First-principles data

| compound | method | remark | result |
|---|---|---|---|
| amorphous Hf88Sr12 oxynitride with 21% N | r2SCAN with HSE06's shift | a learned potential made the glass | calculated Tauc optical gap 4.022 eV; optical constant n at 633 nm 2.206 |
| glassy SiMgON (28.3 at.% Si, 13.3 at.% Mg, 35 at.% O and 23.3 at.% N) | r2SCAN with HSE06's shift | a learned potential made the glass | calculated Tauc optical gap 4.948 eV; optical constant n at 633 nm 1.748 |
| glassy Ge–Sb–Te–Se (25 at.% Ge, 9 at.% Sb, 5 at.% Te and 61 at.% Se) | r2SCAN with HSE06's shift | a learned potential made the glass; this method failed a lab check: Tauc gap, between like materials | calculated Tauc optical gap 1.573 eV |
| glassy silicon strontium magnesium oxide (Sr/(Si+Sr+Mg) = 0.2, Mg/(Si+Sr+Mg) = 0.17) | r2SCAN with HSE06's shift | a learned potential made the glass | calculated Tauc optical gap 5.953 eV; optical constant n at 633 nm 1.576 |
| glassy Si-Ti-O (cation ratio Si:Ti = 92:8) | r2SCAN with HSE06's shift | a learned potential made the glass | calculated Tauc optical gap 5.066 eV; optical constant n at 633 nm 1.511 |
| glassy Ge–As–Se–S (30 at.% Ge, 13 at.% As, 26 at.% Se and 31 at.% S) | r2SCAN with HSE06's shift | a learned potential made the glass; this method failed a lab check: Tauc gap, between like materials | calculated Tauc optical gap 1.517 eV |
| amorphous Hf84Sr16 oxide | r2SCAN with HSE06's shift | a learned potential made the glass | calculated Tauc optical gap 5.457 eV; optical constant n at 633 nm 2.019 |
| glassy HfSiAlON (22.8 at.% Hf, 11 at.% Si, 4.2 at.% Al, 38.5 at.% O and 23.6 at.% N) | r2SCAN with HSE06's shift | a learned potential made the glass | calculated Tauc optical gap 4.025 eV; optical constant n at 633 nm 2.139 |